Calculated properties

HISS run on V_O near the interfaces of SiO2 on polar-terminated Al0.25Ga0.75N, 5.6 Å into the amorphous SiO2 from interface 1, the metal face, (0001), of Al0.25Ga0.75N against SiO2, at a site bonded to 2 Si, Fermi level at the VBM of Al0.25Ga0.75N, against O2 molecules (remark: one site in one model; not checked against measurements) finished: formation energy for a defect charge of 0 = 6.82 eV
r2SCAN+rVV10//rev-vdW-DF2 run on CHCHCCH adsorbed on the Ir(100) surface (remark: the same calculation in rev-vdW-DF2 missed its lab check) finished: formation energy ΔEf with respect to gaseous CH4 and H2 = 2.99 eV
HISS run on interstitial O near the interface of amorphous ZrO2 on amorphous Al2O3, 0.9 Å into the amorphous Al2O3 from interface 1, bonded to 2 Al + 1 Zr at charge +2, bonded to 3 Al at charge -2, Fermi level at the VBM of amorphous ZrO2, against O2 molecules (remark: one site in one model; the defect moves or rebonds away from this site; not converged with the cell's size; not checked against measurements) finished: formation energy for a defect charge of +1 = -1.40 eV
RPBE//rev-vdW-DF2 run on CH3O adsorbed on Ru(0001) precovered with 2.0 CH2CHCHCH2 per nm², 1.02 nm² cell (remark: the same calculation in rev-vdW-DF2 missed its lab check on clean surfaces) finished: formation energy referenced to gas-phase CH4, H2O and H2 = 1.37 eV, coverage-induced change in adsorption energy from the clean surface (positive if weaker) = 0.19 eV
r2SCAN meta-GGA run on interstitial H near the interface of SiO2 on GaN(1-100), 3.3 Å into the amorphous SiO2 from interface 1, bonded to 1 O at charge +1, bonded to 1 Si at charge -1, Fermi level at the VBM of GaN, against H2 molecules (remark: one site in one model; not checked against measurements) finished: formation energy for a defect charge of 0 = 2.33 eV, formation energy for a defect charge of -1 = 3.32 eV
r2SCAN meta-GGA run on interstitial H in the near-interface region of the Al2SiO5/GaN(0001) system, 3.9 Å into the GaN from interface 1, the Ga face, (0001), of GaN against Al2SiO5, bonded to 1 N at charge +1, bonded to 3 Ga at charge -1, Fermi level at the VBM of GaN, against H2 molecules (remark: one site in one model; its depth differs with its charge; not checked against measurements) finished: formation energy for a defect charge of -1 = 4.29 eV
RPBE//rev-vdW-DF2 run on Al(Me-amd)Cl adsorbed on Al-terminated Ni2Al3(10-11), Me-amd: N,N'-dimethylacetamidinate (remark: the same calculation in rev-vdW-DF2 missed its lab check) finished: formation energy relative to Al(s), CH4(g), NH3(g), HCl(g) and H2(g) = 2.34 eV
HSE06 (relaxed in HSE06) run on V_O defect in amorphous In-Mg oxide, In/Mg = 5/1, averaged across sites, EF at the CBM, relative to half the O2 energy (remark: a learned potential made the glass; not checked against measurements) finished: energy of formation for charge state +2 = 2.25 eV
HSE06 hybrid DFT run on O_i near the SiO2/Si0.75Ge0.25(001) interface, Si0.75Ge0.25 strained to Si, 0.1 Å into the Si0.75Ge0.25 from interface 1, bonded to 2 Si at charge 0, bonded to 2 Si at charge -2, Fermi level at the VBM of Si0.75Ge0.25, against O2 molecules (remark: one site in one model; its rebonding leaves an atom further out short of a bond; not checked against measurements) finished: formation energy for a defect charge of -1 = -0.42 eV, formation energy for a defect charge of -2 = 0.35 eV
r2SCAN+rVV10//rev-vdW-DF2 run on AlH3Br adsorbed on Al-terminated D023-ZrAl3(110) (remark: the same calculation in rev-vdW-DF2 missed its lab check; some starts fell apart, so it may be short-lived) finished: formation energy E_f with respect to solid aluminum and gaseous HBr and H2 = -2.57 eV
r2SCAN meta-GGA run on O_i in the interfacial region of SiO2 on Si(110), 9.3 Å into the Si from interface 1, bonded to 2 Si at charge 0, Fermi level at the VBM of Si, against O2 molecules (remark: one site in one model; not checked against measurements) finished: formation energy for a defect charge of 0 = -2.75 eV
HISS run on near-interface O interstitial in the o-Hf0.5Zr0.5O2(100)/a-SiO2 stack, 0.4 Å into the orthorhombic Hf0.5Zr0.5O2 from interface 1, bonded to 1 Hf + 2 O at charge +2, bonded to 1 Hf + 1 Si + 1 Zr at charge -2, Fermi level at the VBM of orthorhombic Hf0.5Zr0.5O2, against O2 molecules (remark: one site in one model; not checked against measurements) finished: formation energy for a defect charge of +2 = -2.62 eV
RPBE//rev-vdW-DF2 run on H adatom on Si-precovered (17.7 per nm²), Si-terminated Mo3Si(110), surface cell area 1.35 nm² (remark: the same calculation in rev-vdW-DF2 missed its lab check on clean surfaces; the surface itself rearranges; the layer rearranges into a lower form than its reference; the search may have missed a lower arrangement of the layer) finished: formation energy w.r.t. H2 gas = -0.29 eV, coverage-induced change in adsorption energy from the clean surface (positive if weaker) = -0.36 eV
r2SCAN+rVV10//rev-vdW-DF2 run on Al(CH3)2(ads) on (Al,Sc)-terminated Al3Sc(111) (Sc precoverage = 10.3 atoms/nm²), surface cell area 1.16 nm² (remark: the same calculation in rev-vdW-DF2 missed its lab check on clean surfaces) finished: formation energy E_f with respect to solid aluminum and gaseous CH4 and H2 = -0.39 eV, coverage-induced change in adsorption energy from the clean surface (positive if weaker) = -0.72 eV
optB88-vdW//rev-vdW-DF2 run on CH2CHCH adsorbed on the Al-terminated NiAl(100) surface (remark: the same calculation in rev-vdW-DF2 missed its lab check) finished: formation energy ΔEf with respect to gaseous CH4 and H2 = 1.71 eV
r2SCAN+rVV10//rev-vdW-DF2 run on SiH3SiH2 adsorbed on the silicon-terminated (112) face of tetragonal MoSi2 already covered with 5.6 iodine atoms per square nanometer, surface cell area 1.24 nm² (remark: the same calculation in rev-vdW-DF2 missed its lab check on clean surfaces; the surface itself rearranges; the layer rearranges into a higher form than its reference, and a lower one may exist; the search may have missed a lower arrangement of the layer) finished: formation energy ΔEf with respect to gaseous SiH4 and H2 = -0.26 eV, coverage-induced change in adsorption energy from the clean surface (positive if weaker) = 0.70 eV
HSE06 hybrid DFT run on oxygen vacancy near the interface of germanium (111) with GeO2, 4.7 Å into the a-GeO2 layer from interface 1, bonded to 2 Ge, EF at EV(Ge), reference: O2 molecules (remark: one site in one model; not checked against measurements) finished: formation energy for a defect charge of +2 = 4.81 eV, formation energy for a defect charge of +1 = 4.63 eV, formation energy for a defect charge of 0 = 2.98 eV
HSE06 hybrid DFT run on O interstitial near the SiO2/4H-SiC(11-20) interface, 1.7 Å into the 4H-SiC from interface 2, bonded to 3 Si at charge +2, bonded to 1 C + 1 Si at charge -2, Fermi level at the VBM of 4H-SiC, against O2 molecules (remark: one site in one model; not checked against measurements) finished: formation energy for a defect charge of 0 = -1.44 eV
RPBE//rev-vdW-DF2 run on cyclic CCHCH(O)CHCH adsorbed on the Pt(111) surface (remark: the same calculation in rev-vdW-DF2 missed its lab check) finished: formation energy referenced to gas-phase H2O, CH4 and H2 = 8.62 eV
HSE06 hybrid DFT run on near-interfacial O_i defect in an a-Al2O3/a-In3GaZn2O8 stack, 3.6 Å into the amorphous Al2O3 from interface 1, bonded to 1 Al + 1 In + 1 O at charge +1, bonded to 3 Al at charge -2, Fermi level at the VBM of amorphous In3GaZn2O8, against O2 molecules (remark: one site in one model; its depth differs with its charge; not checked against measurements) finished: formation energy for a defect charge of +1 = 0.53 eV
optB88-vdW//rev-vdW-DF2 run on Rh(cod)Cp adsorbed on Rh(211) precovered with 7.9 NH per nm², 1.78 nm² cell, cod: 1,5-cyclooctadiene (remark: the same calculation in rev-vdW-DF2 missed its lab check on clean surfaces) finished: formation energy (against Rh(cod)Cp(g)) = -1.24 eV
RPBE//rev-vdW-DF2 run on CH adsorbed on Al-terminated γ-TiAl(110) precovered with 15.3 Al per nm², surface cell area 1.37 nm² (remark: the same calculation in rev-vdW-DF2 missed its lab check on clean surfaces) finished: formation energy ΔEf with respect to gaseous CH4 and H2 = 1.53 eV, coverage-induced change in adsorption energy from the clean surface (positive if weaker) = 0.40 eV
DD-PBE0 run on an O vacancy holding one H in amorphous Sn-Zn oxide (Sn:Zn = 2:1), mean over sites, Fermi level at the conduction band minimum, against ½O2 and ½H2 (remark: a learned potential made the glass; not checked against measurements; some of its traps are shallow in r2SCAN, and may ionise in a larger cell; at some sites another trap is over 1 eV lower) finished: energy of formation for charge state -1 = 3.94 eV
HSE06 hybrid DFT run on near-interfacial F_i defect in an a-SiO2/a-InGaZnO4 stack, 1.7 Å into the amorphous InGaZnO4 from interface 2, bonded to 1 Ga + 1 Zn at charge +1, bonded to 1 In + 1 Zn at charge -1, Fermi level at the VBM of amorphous InGaZnO4, against F2 molecules (remark: one site in one model; includes a wider rearrangement of the stack; the defect moves or rebonds away from this site; not checked against measurements) finished: formation energy for a defect charge of +1 = -2.02 eV
r2SCAN meta-GGA run on interstitial O near the interface of amorphous HfO2 on amorphous In2O3, 5.0 Å into the amorphous In2O3 from interface 2, bonded to 2 In + 1 O at charge +2, bonded to 3 In at charge -2, Fermi level at the VBM of amorphous In2O3, against O2 molecules (remark: one site in one model; the defect moves or rebonds away from this site; its depth differs with its charge; not checked against measurements) finished: formation energy for a defect charge of +1 = 0.29 eV
RPBE on r2SCAN geometries run on RhAl (Pm-3m, No. 221), neutral rhodium vacancy (remark: not checked against measurements) finished: E_form vs. elemental bulk Rh = 1.82 eV
HSE06 hybrid DFT run on an In vacancy near the interface of HfO2 on In-terminated InAs(001), 6.7 Å into the InAs from interface 2, the lower cation-terminated (001) face of InAs against HfO2, at a site bonded to 4 As, Fermi level at the VBM of InAs, against tetragonal In (remark: one site in one model; a broken-symmetry spin state; a hybrid's energy for a metal is a doubtful reference; not checked against measurements) finished: formation energy for a defect charge of -1 = 4.06 eV
HISS run on an interstitial O2 molecule in amorphous In-Ga oxide (In:Ga = 1:5), at a site beside a void where it rests at charge 0 as a triplet O2 molecule, with O bonded to no metal, and O bonded to no metal, Fermi level at the conduction band minimum, against O2 gas (remark: a learned potential made the glass; not checked against measurements, and a related check on crystals missed; without dispersion; one site in one model) finished: energy of formation for charge state 0 = 1.15 eV, energy of formation for charge state -1 = -0.67 eV, energy of formation for charge state -2 = -1.72 eV
HSE06 hybrid DFT run on amorphous gallium zinc oxide (Ga:Zn = 5:1 in atomic ratio) with interstitial oxygen, where the defect of charge 0 is a peroxide species, first O coordinated to Ga at 1.98 Å and Zn at 2.02 Å, second to Ga at 1.89 Å and Zn at 2.06 Å, EF at the bottom of the conduction band, with respect to 1/2 O2 (remark: a learned potential made the glass; not checked against measurements, and a related check on crystals missed; one site in one model; includes a lasting rearrangement of the glass) finished: energy of formation for charge state 0 = 0.91 eV
HSE06 hybrid DFT run on near-interfacial N_i defect in an a-Al2O3/a-InGa3Zn2O8 stack, 0.7 Å into the amorphous InGa3Zn2O8 from interface 2, bonded to 1 In + 2 O at charge +3, bonded to 1 Ga + 1 O + 2 Zn at charge -1, Fermi level at the VBM of amorphous InGa3Zn2O8, against N2 molecules (remark: one site in one model; not checked against measurements) finished: formation energy for a defect charge of 0 = 3.10 eV, formation energy for a defect charge of -1 = 6.28 eV
rev-vdW-DF2 run on Ti(CH3CH(CH2)O)(CH3CH(CH3)O) adsorbed on Si/Ti-terminated Ti5Si3(0001) (remark: this method missed its lab check; the program warned about an electronic state) finished: E_form using solid Ti and CH4, H2O and H2 gases as references = -0.67 eV
RPBE//rev-vdW-DF2 run on H adatom on Si-precovered (11.7 per nm²), Si-terminated NbSi2(10-12), surface cell area 1.53 nm² (remark: the same calculation in rev-vdW-DF2 missed its lab check on clean surfaces; the layer has a lower arrangement that the search missed) finished: formation energy w.r.t. H2 gas = -0.43 eV, coverage-induced change in adsorption energy from the clean surface (positive if weaker) = -0.12 eV